| Formula | Symmetry | Case | Method | Result | experiment |
|---|---|---|---|---|---|
| SnMgBr6 | R-3 | biaxially strained by +1.5% in the (0001) plane | HISS+SOC | calculated minimum vertical band gap 2.699 eV; E(ε) − E(0) 1.348 meV atom⁻¹; average in-plane stress (tensile positive) 0.484 GPa | - |
| ordered Mg0.25Cd0.75S0.75Se0.25 | P3m1 | pressure: 4 GPa | r²SCAN | calculated minimum vertical band gap 1.648 eV | - |
| AlGeTe3 | P-31m | - | HSE | calculated minimum vertical band gap 1.775 eV | - |
| rock-salt MgSe | Fm-3m | - | HSE | calculated minimum vertical band gap 3.559 eV | MgSe (zincblende, F-43m): band gap = 4.0 eV |
| CdInF3 | Pm-3m | - | GW (G₀W₀@r²SCAN) | calculated minimum vertical band gap 5.601 eV | - |
| AlB4N5 | I-4 | +4.5% equibiaxial strain in (001), other strain components zero | HSE | calculated minimum vertical band gap 6.370 eV | - |
| ScInGa2N4 | I-4 | - | GW (G₀W₀@HSE06) | calculated minimum vertical band gap 3.323 eV | - |
| rhombohedral NbKO3 | R3m | - | GLLB-SC | calculated minimum vertical band gap 5.280 eV | - |